Simulation summary

## TiTeSe₂ in Pm, #6
r²SCAN+D3(BJ) results
density: 5.966 g/cm³
mean distance to the nearest neighbour: 2.564 Å
lattice constant a: 5.483 Å
lattice constant b: 3.579 Å
lattice constant c: 9.566 Å
β of the conventional cell: 98.67 °

## Sc₂NiAl₄Si₂, film with its surfaces parallel to the (001) planes, slab thickness of about 9 Å, indexed in the ordered cell, Sc atoms nearest the surface replaced with Mg
DFT-PBEsol results
remark: doubtful
work function: 3.3 eV